Calculated properties

The (001) surface of RhNi₅Cu₆ (#10) (12.3 Å thick) was studied in GGA-PBEsol, where its density of states within about 0.2 eV of the Fermi level equals 1.426 states/eV per atom, its spin polarisation near the Fermi level equals -38.42 % and its largest spin moment on one atom equals 0.434 μB.
The (100) surface of SrPd₂P₄ (#139) (3.4 Å thick) was studied in GGA-PBEsol, where its density of states within about 0.2 eV of the Fermi level equals 0.296 states/eV per atom.
Within r²SCAN, a (100)-cut slab of ScHf₂Zn₉ (~8 Å thick, indexed on the ordered crystal's axes, outermost Zn replaced by Hg) is found to have a density of states within about 0.2 eV of the Fermi level of 0.682 states/eV per atom.
The (110) surface of Rh₄Pt (#87) (8.5 Å thick) was studied in r²SCAN, where its density of states within about 0.2 eV of the Fermi level equals 1.612 states/eV per atom.
The (100) surface of Au₅Ag (#65) (12.4 Å thick) was studied in HSE, where its density of states within about 0.2 eV of the Fermi level equals 0.223 states/eV per atom.
The (101) surface of CsCuF₃ (#127) (11.7 Å thick) was studied in vdW-DF-cx, where its density of states within about 0.2 eV of the Fermi level equals 0.294 states/eV per atom and its largest spin moment on one atom equals 0.002 μB.
A (112̄0)-cut slab of CaAuAs (~11 Å thick, indexed on the ordered crystal's axes, outermost As replaced by P) was studied in GGA-PBEsol, where its density of states within about 0.2 eV of the Fermi level equals 0.263 states/eV per atom.
Within GGA-PBEsol, the (112̄0) surface of TiVN (#156) (7.2 Å thick) is found to have a density of states within about 0.2 eV of the Fermi level of 0.708 states/eV per atom, a spin polarisation near the Fermi level of 9.11 % and a largest spin moment on one atom of 0.559 μB.
The (112̄0) surface of MnPdS₂ (#166) (6.2 Å thick) was studied in HSE, where its density of states within about 0.2 eV of the Fermi level equals 0.279 states/eV per atom, its spin polarisation near the Fermi level equals 68.78 % and its largest spin moment on one atom equals 4.057 μB.
A (110)-cut slab of Hf₂RhZn (roughly 9 Å in thickness, outermost Rh sites occupied by Cu) was studied in GGA-PBEsol, where its density of states within about 0.2 eV of the Fermi level equals 1.070 states/eV per atom.
The (001) surface of TaNb2Si6 (C222) (6.6 Å film) was studied in GGA-PBEsol, where its density of states within about 0.2 eV of the Fermi level equals 0.854 states/eV per atom.
Within HSE, La₅Cu₄Zn (#123) is found to have a density of states within about 0.2 eV of the Fermi level of 0.706 states/eV per atom.
Rh₂B (#58) was studied in r²SCAN, where its density of states within about 0.2 eV of the Fermi level equals 0.806 states/eV per atom.
Within r²SCAN, a two-dimensional structure of ordered Zr₀.₂₅Ti₀.₇₅Te₂ (#166) (2L) (remark: doubtful) is found to have a density of states within about 0.2 eV of the Fermi level of 0.295 states/eV per atom.
Ta₈W (#139) was studied in r²SCAN, where its density of states within about 0.2 eV of the Fermi level equals 1.135 states/eV per atom.
The (100) surface of ZrTi₄Ir (#12) (16.1 Å thick) was studied in r²SCAN, where its density of states within about 0.2 eV of the Fermi level equals 1.061 states/eV per atom.